Simulation summary

## AgTi2 [No. 139], Zn_Ag center, 1 in 9
DFT-LDA results
D(E) averaged from about 0.4 eV below to about 0.4 eV above EF: 0.811 states/eV per atom